Computed values

Formula, Space group, System, Method, Remark, ⁶⁹Ga isotropic hyperfine coupling [MHz], ⁶⁹Ga anisotropic hyperfine parameter b (A∥ = a + 2b) [MHz]
β-Ga2O3, C2/m, "Be on Ga's site next to interstitial Li, charge +1, spin 1/2, on the Ga site with 4 O at a mean 1.84 Å, about Cs symmetry, nucleus: Ga with 6 O at 1.91 to 2.08 Å, 2.08 Å from the atom with the most spin, mean of 2 alike", DFT-HSE06, the isotropic part lacks core polarization, -52.8, 0.46
cubic gallium(III) arsenide, -, "C–Ga complex (C_{As}–Ga_{As}), charge 0, spin 1/2, about Cs symmetry, nucleus: Ga with 3 As at 2.41 to 2.48 Å and 1 Ga at 2.52 Å, 2.52 Å from the atom with the most spin, mean of 2 alike", DD-PBE0 on HSE06 geometries, probably depends on the cell's size; the isotropic part lacks core polarization, 150, 37.6
wurtzite gallium(III) nitride, -, "W interstitial, charge +2, spin 1, about Cs symmetry, nucleus: Ga with 3 N at 1.87 to 2.09 Å, 1 W at 2.38 Å and 5 Ga at 2.45 to 2.72 Å, part of the defect, 2.38 Å from the atom with the most spin", PBEsol on HSE06 geometries, the isotropic part lacks core polarization, -193, -4.41
alpha-aluminum oxide, -, "Ga–Y complex (Ga_{Al}–Y_{Al}), charge -1, spin 1/2, about C1 symmetry, nucleus: Ga with 4 O at 1.88 to 2.23 Å, part of the defect and with the most spin", r2SCAN on HSE06 geometries, this charge is never the stable one; the isotropic part lacks core polarization; in a test radical the isotropic part was over 25% off the all-electron value, 7165, 38.3